Simulation summary

FeCoNi3 (I4mm), (110) surface, 3.5 Å film by PBEsol -> electronic DOS in a window of about ±0.2 eV centered on the Fermi energy 1.540 states/eV per atom, spin polarisation in the vicinity of the Fermi level -74.01 %, largest local spin magnetic moment μ_spin 2.928 μB
Zr8Sn(110) (I4/mmm, No. 139), 13.6 Å film by HISS -> electronic DOS in a window of about ±0.2 eV centered on the Fermi energy 1.264 states/eV per atom
Nb8Pt(110) (I4/mmm, No. 139), 13.7 Å film by PBEsol -> electronic DOS in a window of about ±0.2 eV centered on the Fermi energy 1.056 states/eV per atom
CoPdNi2(100) (I-4m2, No. 119), 8.9 Å film by r²SCAN -> electronic DOS in a window of about ±0.2 eV centered on the Fermi energy 1.050 states/eV per atom, spin polarisation in the vicinity of the Fermi level -78.86 %, largest local spin magnetic moment μ_spin 2.156 μB
LaAgCu(100) (C2/m, No. 12), 8.1 Å film by r²SCAN -> electronic DOS in a window of about ±0.2 eV centered on the Fermi energy 0.815 states/eV per atom
Ta2PtPd4(001) (C2/m, No. 12), 12.6 Å film by r²SCAN+SOC -> electronic DOS in a window of about ±0.2 eV centered on the Fermi energy 0.483 states/eV per atom
SrRuRhSi2(100) (I-4m2, No. 119), 6.2 Å film by LDA -> electronic DOS in a window of about ±0.2 eV centered on the Fermi energy 0.608 states/eV per atom
V8W (I4/mmm, No. 139) by WC -> electronic DOS in a window of about ±0.2 eV centered on the Fermi energy 1.551 states/eV per atom
Lu2SnCl2 (P-3m1, No. 164) by GAM -> electronic DOS in a window of about ±0.2 eV centered on the Fermi energy 0.268 states/eV per atom
Au2AgCuIn(11-20) (R3m, No. 160), 7.4 Å film by HSE06 (remark: doubtful) -> electronic DOS in a window of about ±0.2 eV centered on the Fermi energy 0.286 states/eV per atom
V5Cr4(110) (I4/mmm, No. 139), 18.4 Å film by r²SCAN -> electronic DOS in a window of about ±0.2 eV centered on the Fermi energy 0.992 states/eV per atom
NaCl-type cerium monoxide(001), 7.4 Å film by LDA -> electronic DOS in a window of about ±0.2 eV centered on the Fermi energy 3.199 states/eV per atom
IrPtGe2 (P21/m), (001) surface, 12.4 Å film by PBEsol -> electronic DOS in a window of about ±0.2 eV centered on the Fermi energy 0.372 states/eV per atom
Ta2WTiC4, (100) thin film, about 9 Å thick, with Zr for the outermost Ti by r²SCAN -> electronic DOS in a window of about ±0.2 eV centered on the Fermi energy 0.401 states/eV per atom
CaScSb(100) (I4/mmm, No. 139), 8.9 Å film by PBEsol -> electronic DOS in a window of about ±0.2 eV centered on the Fermi energy 1.298 states/eV per atom
Ba2TaS2Se2 (I4/mmm), (100) surface, 4.8 Å film by HSEsol -> electronic DOS in a window of about ±0.2 eV centered on the Fermi energy 0.458 states/eV per atom
V4AgTe8(001) (F-43m, No. 216), 16.3 Å film by PBEsol -> electronic DOS in a window of about ±0.2 eV centered on the Fermi energy 0.544 states/eV per atom, spin polarisation in the vicinity of the Fermi level 30.24 %, largest local spin magnetic moment μ_spin 1.663 μB
Sr2Ga3 (Cmcm, No. 63) by LDA -> electronic DOS in a window of about ±0.2 eV centered on the Fermi energy 0.548 states/eV per atom
TaMo3Se8 (Pm, No. 6), 2D form, 2 layers by r²SCAN+rVV10 -> electronic DOS in a window of about ±0.2 eV centered on the Fermi energy 0.341 states/eV per atom
BaRuPtO6 (P312, No. 149) by optB88-vdW -> electronic DOS in a window of about ±0.2 eV centered on the Fermi energy 0.460 states/eV per atom, spin polarisation in the vicinity of the Fermi level 76.48 %, largest local spin magnetic moment μ_spin 1.180 μB
La5RuTe4, (001) thin film, about 10 Å thick (on the ordered crystal's own axes), with Ti for the outermost Ru by r²SCAN -> electronic DOS in a window of about ±0.2 eV centered on the Fermi energy 0.444 states/eV per atom, spin polarisation in the vicinity of the Fermi level 27.76 %, largest local spin magnetic moment μ_spin 2.138 μB
Mg6In2Ga (P-62m), (10-10) surface, 13.9 Å film by LDA (remark: doubtful: the k-mesh, or the interpolation on it, may be too coarse) -> electronic DOS in a window of about ±0.2 eV centered on the Fermi energy 0.313 states/eV per atom
V3Ru(001) (Cmcm, No. 63), 6.3 Å film by vdW-DF3-opt1 -> electronic DOS in a window of about ±0.2 eV centered on the Fermi energy 1.321 states/eV per atom
La2Pt6Zn, (0001) thin film, about 12 Å thick (on the ordered crystal's own axes), with Pd for the outermost Pt by PBEsol -> electronic DOS in a window of about ±0.2 eV centered on the Fermi energy 0.224 states/eV per atom
La5RuSn2(010) (Pbam, No. 55), 12.5 Å film by r²SCAN+D3(BJ)+SOC -> electronic DOS in a window of about ±0.2 eV centered on the Fermi energy 0.930 states/eV per atom
BaZn(110) (Pm-3m, No. 221), 16.9 Å film by r²SCAN -> electronic DOS in a window of about ±0.2 eV centered on the Fermi energy 0.883 states/eV per atom
Ga2AlN2As(100) (Imm2, No. 44), 5.1 Å film by r²SCAN -> electronic DOS in a window of about ±0.2 eV centered on the Fermi energy 0.130 states/eV per atom
CaPtAl, (100) thin film, about 7 Å thick, with Ga for the outermost Al by PBEsol -> electronic DOS in a window of about ±0.2 eV centered on the Fermi energy 0.437 states/eV per atom
VPd2Zn (P4/mmm) by LDA -> electronic DOS in a window of about ±0.2 eV centered on the Fermi energy 0.639 states/eV per atom, average Fermi velocity 3.858 10⁵ m/s
SrNi2In2, (001) thin film, about 10 Å thick (on the ordered crystal's own axes), with Tl for the outermost In by r²SCAN (remark: doubtful) -> electronic DOS in a window of about ±0.2 eV centered on the Fermi energy 0.646 states/eV per atom
Fe5Al6(001) (Immm, No. 71), 5.9 Å film by r²SCAN -> electronic DOS in a window of about ±0.2 eV centered on the Fermi energy 0.533 states/eV per atom, spin polarisation in the vicinity of the Fermi level -32.28 %, largest local spin magnetic moment μ_spin 2.398 μB
Zr6In2N(111) (Fm-3m, No. 225), 20.6 Å film by r²SCAN -> electronic DOS in a window of about ±0.2 eV centered on the Fermi energy 1.189 states/eV per atom